Simulation summary

formula  symmetry  system  functional  result
Mg2MnSbO6  P1  -  r2SCAN+U  formation energy -2.33 eV/atom
HgMoO4 (mercury(II) molybdate)  C2/c  -  HSE  theoretical least direct gap 3.84 eV
Sc4TiN5  I4/mmm  -  r²SCAN  resistivity at 300 K of a square wire 8 nm wide in r2SCAN, with any correction for spin-orbit coupling 51.5 μΩ cm; Drude lifetime of the electrons at 300 K in r2SCAN, with any correction for spin-orbit coupling 12.5 fs; phonon-limited resistivity at 77 K by Ziman's formula in r2SCAN, with any correction for spin-orbit coupling 2.53 μΩ cm; plasma energy in r2SCAN, with any correction for spin-orbit coupling 3.57 eV; rise of the phonon-limited resistivity with temperature at 300 K 0.444 % per K; ratio of the highest to the lowest resistivity by direction in r2SCAN, with any correction for spin-orbit coupling 2.06
ScInS3  Cmc2_1  -  HSE06+D3  theoretical band gap 2.61 eV
Zr2N  P-31m  (11-21) surface  r²SCAN  surface energy 1.67 J/m2
HfOS  P213  -  r2SCAN+rVV10  formation energy -2.85 eV/atom
ordered Mg0.5Hg0.5Te  I-42d  temperature: 600, bands: hse06, carriers: electrons, doping: 19  r2SCAN's bands fitted to HSE06's (with spin-orbit coupling)  band gap of the bands used, in HSE06 with spin-orbit coupling 1.29 eV
CaGdPd2As2  P63/mmc  (10-14) surface  r²SCAN  work function 4.11 eV